Within HSE06 on r²SCAN geometries, a Ga atom (bonded to 4 O; 3.87 Å from the defect) at interstitial H (charge -1; as a hydroxyl; nearest metals Zn at 2.3 Å, Ga at 2.3 Å, In at 2.5 Å, Ga at 2.8 Å and In at 2.8 Å) in a-InGaZnO₄ (cooling rate 3 K/ps) (remark: such values missed their lab check; a learned potential made the glass; it may ionize in a larger cell; metals trap two of the electrons, and in HSE06 such forms are almost never as stable as charge +1; the sign means little, as η is near 1) is found to have a ⁷¹Ga NMR quadrupolar coupling parameter C_Q of 9.6 MHz.